DFT results

single cobalt adatom at the B-type step edge, with its triangular microfacet, on ruthenium (0001) by DFT (PBEsol) → shortest distance to an Ru atom at the bottom of the step 2.38 Å, AIM atomic charge at the step's foot 0.12 e, magnitude of the Hirshfeld spin moment at the step's foot 1.77 μB